r²SCAN gives Ta4Ir5Sb5 [I-4] a volume of 21.1 Å^3/atom.

HSE gives MgZnGa2Al2O8 [Imm2] (under biaxial strain of -1.5% in the (001) plane) a first-shell Mg bond distance (max.) of 1.957 Å and an ε_zz (z normal to the (001) plane) of 1.698 %.

r²SCAN gives La2Al2Pb3Ge [P3m1] (-0.8% [11-20] uniaxial strain) a DOS within ~0.2 eV of E_F of 0.504 states/eV per atom.

r²SCAN predicts that Zr2S3 [C2/m] (-0.75% [100] uniaxial strain) has a reflectance (589 nm) of 32.46 %, a real part of the complex refractive index at 589 nm of 1.405, an extinction coefficient k at 589 nm of 1.593, a real part of the complex refractive index at 193 nm of 2.276 and an extinction coefficient k at 193 nm of 1.705.

r²SCAN gives PbMg5Se4Te2 [P3m1] a m_e* of 0.93 m_e.

TASK gives MgZn3STe3 [Amm2] (-1% uniaxial strain along [100]) a calculated bandgap of 1.74 eV.

rev-vdW-DF2 gives Sn2S3Se [Pm] (remark: doubtful: it relaxed to a cell whose proportions differ from the given one's by over 8%) a total-energy difference E − E(ordered Cm) of -0.164 meV/atom.

HSE12 predicts that K3BSb2 [C2/c] (same cell size and shape as K3BAs2) has a calculated minimum direct energy gap of 2.111 eV.

r²SCAN gives Zr2Ti4GeAs2 [Amm2] (+2% biaxial strain in the (001) plane) (remark: doubtful: the average over energy may be far from the value at the Fermi level itself, and can even change the other way) a DOS within ~0.2 eV of E_F of 0.400 states/eV per atom.

r²SCAN gives Sn2Zn4SSe5 [Cm] a m_e* of 1.02 m_e.

EV93 gives Ca3CdO4 [Pmmm] an optical transition energy (median) of 8.414 eV.

HSE gives ZrAgZn [P-62m] (applied [0001]–[1-100] shear of +3.6%) a calculated bandgap of 0.00 eV.